Within r2SCAN, Rh8Pt3 in C2/m, No. 12 is found to have a mean Bader basin volume (Rh) of 13.6 Å³ and a mean Bader basin volume (Pt) of 15.7 Å³.

Within r2SCAN, Ca2MgCu3Ga4 in P-4m2, No. 115 is found to have a mean Bader basin volume (Ca) of 14.1 Å³, a mean Bader basin volume (Mg) of 6.9 Å³, a mean Bader basin volume (Cu) of 19.5 Å³ and a mean Bader basin volume (Ga) of 22.7 Å³.